## HfZrO4 in #7, Sr–F defect pair (Sr_Hf–F_O), ordered alloy, lowest-energy configuration for each charge state
hybrid DFT (HSE06) results
remark: not checked against measurements
(-/3-) transition level above the valence band: 5.46 eV
∂(ε(-1/-3) − E_VBM)/∂P: 9 meV/GPa
pressure derivative of the (-1/-3) level depth below the conduction-band minimum: 1 meV/GPa

## Nb on W's site beside F on Se's site in free-standing monolayer 2H-WSe2
hybrid DFT (HSE06) results
remark: such values missed their lab check
acceptor ionization energy (0/-): 1.82 eV
(0/-) acceptor level below the conduction band: 0.25 eV
CTL (0/-1) w.r.t. vacuum: -3.65 eV

## Ga3AlP4 in #215, Cd atom occupying an Al lattice site (Cd_Al), atomically ordered alloy
r2SCAN with HSE06 band edges results
remark: may be too deep; only probably shallow; this method missed its lab check
acceptor ionization energy (0/-): 0.20 eV
(0/-) acceptor level below the conduction band: 2.09 eV

## GaAl3P4 in #215, Nb atom occupying a Ga lattice site (Nb_Ga), atomically ordered alloy
DD-RSH-CAM results
remark: less sure for a partly filled d or f shell
(2+/+) double donor level above the valence band: 0.35 eV
(2+/+) double donor level below the conduction band: 2.11 eV
(+/0) donor level above the valence band: 0.95 eV
donor ionization energy (+/0): 1.51 eV

## InGaZnO4 in #10, W–Sn defect pair (W_In–Sn_Ga), with an ordered cation distribution, In sublattice site surrounded by 6 O at 2.19 Å on average, net spin moment 1 μB when the charge is +3 and 2 μB when it is +2
DD-r2SCAN results
remark: the same atoms are lower as another defect; the pair isn't bound at some charges
(3+/2+) triple donor level above the valence band: 2.73 eV
(3+/2+) triple donor level below the conduction band: 1.35 eV

## 4H-SiC in P63mc, Cl on C's site next to N on C's site, in its lowest form at each charge
hybrid DFT (HSE06) results
remark: not checked against measurements
(2+/+) double donor level above the valence band: 2.24 eV
∂(ε(+2/+1) − E_VBM)/∂P: 5 meV/GPa
pressure derivative of the (+2/+1) level depth below the conduction-band minimum: -3 meV/GPa

## α-quartz SiO2, Sn–C defect pair (Sn_Si–C_O), lowest-energy configuration for each charge state
hybrid DFT (HSE06) results
remark: the spin is unsure; its two charges lie on unlike sites or axes; not checked against measurements
acceptor ionization energy (0/-): 4.49 eV
∂(ε(0/-1) − E_VBM)/∂P: 15 meV/GPa
pressure derivative of the (0/-1) level depth below the conduction-band minimum: 90 meV/GPa

## zinc-blende AlAs in F-43m, interstitial H, net spin 0 μB at charge +1 and 1 μB at charge 0
HISS results
remark: one charge is never the lowest (negative U); this method missed its lab check
(+/0) donor level above the valence band: 1.91 eV
donor ionization energy (+/0): 0.47 eV

## wurtzite AlN in P63mc, Hf on Al's site next to Y on Al's site, in its lowest form at each charge
hybrid DFT (HSE06) results
remark: its two charges lie on unlike sites or axes; not checked against measurements
(+/0) donor level above the valence band: 4.53 eV
∂(ε(+1/0) − E_VBM)/∂P: 13 meV/GPa
pressure derivative of the (+1/0) level depth below the conduction-band minimum: 31 meV/GPa

## InAl3P4 in #215, Ge atom occupying a P lattice site (Ge_P), atomically ordered alloy
hybrid DFT (HSE06) results
remark: the host's gap may be too narrow; not checked against measurements
(+/0) donor level above the valence band: 0.28 eV
donor ionization energy (+/0): 2.12 eV
acceptor ionization energy (0/-): 0.77 eV
(0/-) acceptor level below the conduction band: 1.63 eV

## A-type La2O3, Zr–N defect pair (Zr_La–N_O), lowest-energy configuration for each charge state
DD-r2SCAN results
remark: its two charges lie on unlike sites or axes; not checked against measurements
(0/2-) transition level above the valence band: 5.46 eV
∂(ε(0/-2) − E_VBM)/∂P: 16 meV/GPa
pressure derivative of the (0/-2) level depth below the conduction-band minimum: -13 meV/GPa

## Si2CN4 in Aea2, Cu on Si's site
r2SCAN with HSE06 band edges results
remark: less sure for a partly filled d or f shell; an unsure finite-size correction; the carriers may be the host's own; a charge may not be stable; the host's gap may be too narrow; this method missed its lab check
(2-/3-) triple acceptor level above the valence band: 4.66 eV
(2-/3-) triple acceptor level below the conduction band: 1.11 eV